Calculated properties

When CH3I* → CH3* + I* on the Ni/Si-terminated NiSi(010) surface (lattice parameters b < a < c) is calculated with harmonic transition-state theory on rev-vdW-DF2 (remark: this method missed its lab check on barriers), the log10 k_f(200 °C) in s⁻¹ is 5.5, the log10 k_f(300 °C) in s⁻¹ is 6.6, the log10 k_f(400 °C) in s⁻¹ is 7.5, the log₁₀(k_−1/s⁻¹), reverse step, per site with θ = 1 for each reacting adsorbate, T = 300 °C is -8.4 and the common logarithm of the reaction probability per molecule striking the surface from the gas at 300 °C is -3.0. When the pre-reaction complex of the gas-phase protolysis HfF4 + HN(CH3)2 → Hf(N(CH3)2)F3 + HF (singlet) is calculated with r²SCAN-D4//ωB97X-D3(BJ) (remark: not checked against measurements), the H − H(separated reactants) at 298 K is -115.4 kJ/mol. We ran r²SCAN+rVV10//rev-vdW-DF2 on the reaction NiCp(NO)* + O* → Ni(NO)* + cyclo[CH(O)CHCHCHCH]* on Ni(111) (remark: this method puts whole depositions too far uphill; a ligand is bound by another atom than usual) and found that its ΔE of reaction with adsorbates at infinite separation is 1.02 eV. We ran HSE06 on r²SCAN geometries on cubic InAs in F-43m (under a constant hydrostatic tension of 2 GPa, in shear on (111) along [11-2], other stresses relaxed, stress and strain counted from the hydrostatic state) (remark: on a coarse k-mesh that may miss the band edges) and found that its E_g at σ_max(r2SCAN) is 0.14 eV. When the reaction H(g) + Cl* → HCl(g) (abstraction by a radical) at a surface Si atom on otherwise H-covered 4H-SiC(0001) (a neighbouring Si bears H, 0.98 nm² cell) is calculated with transition-state theory on ωB97M-V//r²SCAN+rVV10 (remark: r2SCAN+rVV10 missed its lab check on barriers), the base-10 logarithm of the per-site rate (s⁻¹, per free site) of barrier crossing from the gas at 1 Torr and 1100 °C is 2.5, the base-10 logarithm of the per-site rate (s⁻¹, per free site) of barrier crossing from the gas at 1 Torr and 1350 °C is 3.0 and the base-10 logarithm of the per-site rate (s⁻¹, per free site) of barrier crossing from the gas at 1 Torr and 1600 °C is 3.4. When the etch step (*C)2CF2 + H(g) → (*C)CHF2 + *C• (H• breaking the C-C back bond; once the site has reacted with 1 F2) on fluorine-terminated diamond(100) (2×1), a single F on every dimer atom (1.01 nm² cell) is calculated with ωB97M-V//r²SCAN+rVV10 with a CCSD(T) cluster correction (remark: not checked against measurements), the adsorption energy before reaction (negative if bound) is -0.01 eV and the ΔE_rxn (separated reactants → product) is -2.06 eV. We ran r²SCAN on r²SCAN+rVV10 geometries on a free-standing (001) film of 6 cation layers cut from antipolar orthorhombic (Pbca) ZrO2 (indexed on a 10.1 × 5.3 × 5.1 Å cell, bare, doped with 2 Al for Zr and 1 O vacancy per 53 Å² cell, dopants in the second cation layer) (remark: not checked against measurements; includes a lasting rearrangement of the host) and found that its solution energy relative to corundum and monoclinic ZrO2 is 0.508 eV per Al and its vacuum-level offset of the doped film minus that of the undoped film (dopant-side face relative to the opposite face) is 1.10 eV. When N_O-H complex near the a-HfO2/a-In3GaZn2O8 interface (0.5 Å into the amorphous In3GaZn2O8 from interface 1) is calculated with HSE (remark: one site in one model; the passivant doesn't stay bonded at the defect; this method missed its lab check), the isotropic part of the 14N hyperfine tensor at the atom with the largest spin, charge state +3 is 27.5 MHz. When the band of the rock of CH3 bonded to Si (the highest in wavenumber of 3 such; 3 modes per cell) at the reacting site before the step O-SiMe3* + HfCl4 → O-HfCl3* + SiMe3Cl (earlier: SiMe3(NMe2) binds at O-H and loses NMe2 as HNMe2) on α-cristobalite SiO2(101) with 4.9 single silanols per nm² (1.6 nm² cell) is calculated with GGA-PBEsol (remark: such values missed their lab check in r2SCAN+rVV10), the harmonic freq. (intensity-weighted avg.) is 830 1/cm. We ran DD-r²SCAN + one-dimensional multiphonon theory with HSE06 coupling on interstitial Fe in wurtzite GaN in P63mc (net spin 4 μB at charge +2 and 3 μB at charge +1) (remark: other routes probably dominate; depends on where the coupling is taken; such values missed their lab check badly, and real capture can be far faster) and found that its direct multiphonon-emission cross section for conduction-band electron capture at 300 K, q = +2 is 1.9e-18 cm². When FeAl in Pm-3m (in shear on (110) along [001], other stresses relaxed) is calculated with GGA-PBEsol, the shear stress (true) at 1.4% applied shear strain is 2.22 GPa, the shear stress (true) at 3.5% applied shear strain is 5.49 GPa, the shear stress (true) at 7% applied shear strain is 10.6 GPa, the shear stress (true) at 10.5% applied shear strain is 15.1 GPa and the shear stress (true) at 14% applied shear strain is 18.6 GPa. When N_O near the a-Al2O3/a-InGaZnO4 interface (1.4 Å into the amorphous Al2O3 from interface 2, at a site bonded to 3 Al, Fermi level at the VBM of amorphous InGaZnO4, against N2 molecules and O2 molecules) is calculated with HISS (remark: one site in one model; not checked against measurements), the E_f (q = +1) is 4.51 eV, the E_f (q = 0) is 5.55 eV and the E_f (q = -1) is 8.44 eV. We ran a mean-field microkinetic model on optB88-vdW//rev-vdW-DF2 (worse than guessing on published processes) on plasma-free, thermal ALD of MnP-type RhSi on its own Si-terminated (011) face (indexed with b < a < c), dosing [RhCl(CO)2]2 before SiH3N(CH3)2 (doses: 10 Pa for 2 s then 100 Pa for 10 s, with 5 s purges) (remark: this model missed its lab check; growth from the precursor alone may be false; the model has no sink for the precursor's carbon, so any that stays limits growth; some by-products' volatility is assumed; saturation is unsure, as dense layers rebuild the surface; self-limited growth, with solid C favoured) and found that its net growth per cycle (GPC) of Rh at 200 °C is 4.8 atoms/nm² and its net growth per cycle (GPC) of Si at 200 °C is 6.4 atoms/nm². We ran DFT-LDA on polar orthorhombic (Pca21) HfO2 with Al on 3.12% of the cation sites, Y on 3.12% of the cation sites and compensating vacancies on 1.56% of the O sites (stress-free, one quasi-random Hf30AlYO63 cell) (remark: not checked against measurements) and found that its isotropic aggregate bulk modulus, (K_V + K_R)/2 is 222 GPa and its VRH shear modulus is 109 GPa. We ran r²SCAN on Li on Ga's site next to Ti on Ga's site in beta-Ga2O3 in C2/m (charge -1, on the Ga site with 6 O at 1.94 to 2.07 Å, atom: O with 1 Ti at 1.79 Å, 1 Ga at 1.84 Å and 1 Li at 2.21 Å, 1.8 Å from the defect) and found that its ground-state partial charge on oxygen from Bader analysis is -1.18 e and its O Bader charge variation ΔQ with respect to the perfect lattice is 0.12 e. We ran r²SCAN on r²SCAN+rVV10 geometries on 2H-WS2 (P63/mmc) with 6.25% of the S atoms replaced by Cl (2.3×10²¹ cm⁻³) (bulk layered crystal, periodic array of neutral dopants, at the undoped r2SCAN+rVV10 lattice, site symmetry 3m, no spin-orbit coupling) (remark: not checked against measurements; another form is close in energy, and other methods may prefer it; one dopant per cell can't show mixed charge states) and found that its free-electron density normalized to the dopant density (n/N_dop) is 1. When the band of the rock of NH2 bonded to Si (one mode per cell) at the reacting site before the step N-HfCl3* + N2H4 → N-HfCl2(NHNH2)* + HCl (earlier: HfCl4 binds at N-H and loses Cl as HCl) on (0001) face of beta-Si3N4 carrying 6.0 NH2 sites and 6.0 NH sites per nm² (1.5 nm² cell) is calculated with rev-vdW-DF2 (remark: such values missed their lab check in r2SCAN+rVV10; less sure, as it couples to atoms that were held), the harmonic frequency is 794 1/cm. When BF3 bound to hydroxylated monoclinic HfO2(001), areal density of bridging OH 7.6/nm² (coverage 0.95 per nm², intact) is calculated with r²SCAN+rVV10 (remark: not checked against measurements), the E_ad (negative values indicate attraction to the surface) is -1.92 eV. We ran LAK on r²SCAN geometries on a Zn atom (bonded to 4 O; 3.06 Å from the defect) at interstitial H (charge +1; as a hydroxyl; nearest metals Zn at 2.3 Å, Zn at 2.3 Å, Zn at 2.5 Å, Zn at 2.6 Å and Zn at 2.6 Å) in a-GaZnO (Ga:Zn = 1:5) (remark: such values missed their lab check; a learned potential made the glass) and found that its ⁶⁷Zn quadrupole coupling constant (C_Q) is 16.1 MHz. When the gallium–vacancy complex (Ga_Ge–Va_Ge) in Ge (at the measured lattice, charge -2, spin 1/2, about Cs symmetry, nucleus: Ge with 4 Ge at 2.45 to 2.51 Å, 4.47 Å from the atom with the most spin, mean of 2 alike) is calculated with PBEsol on HSE06 geometries (remark: probably depends on the cell's size; sensitive to the k-mesh; the isotropic part lacks core polarization), the isotropic ⁷³Ge hyperfine constant is -3.71 MHz and the ⁷³Ge dipolar hyperfine constant T (A∥ = a_iso + 2T) is -0.72 MHz. We ran PBE0-D3(BJ)/SMD//B3LYP-D4 on the aqueous cleavage of the Si-C bond of Si(OH)3-C2H5 (a cluster model of a low-k film, as made or after a plasma) by acid hydrolysis with H3O⁺ (3 further explicit waters, etchant at 1 mol/L, dissociative path) (remark: this method missed its lab check; no saddle was found, so a constrained structure stands in for it; probably too high, as the hydronium must stay beside the bond) and found that its Gibbs free energy of TS2 (Si–O bond formation) relative to the separated reactants at 25 °C is 142.9 kJ/mol. When one He atom in amorphous Si52N56H16 (a model of Si-rich SiN:H at 13 at.% H concentration) (at one cell's lowest site, centred 2.14 Å from the nearest atom of the undisturbed glass, closest contact He to H 2.16 Å) is calculated with r²SCAN+rVV10 (remark: not checked against measurements; the glass is a bond-switching model), the energy of solution from the gas phase (negative if energetically favourable) is 0.05 eV and the E_sol(with ZPE) − E_sol(without ZPE) is 0.03 eV. We ran rev-vdW-DF2 on one Al adatom on the Se-terminated face of free-standing Janus MoSSe monolayer (2H phase) (remark: depends on the cell's size; not checked against measurements) and found that its binding energy of the free neutral atom to the sheet (positive if bound) is 1.26 eV. We ran CCSD(T)//ωB97X-D3(BJ) on the gas-phase dissociation PPhCl2 → PCl2 + Ph (remark: not checked against measurements) and found that its bond cleavage energy at 0 K is 3.46 eV.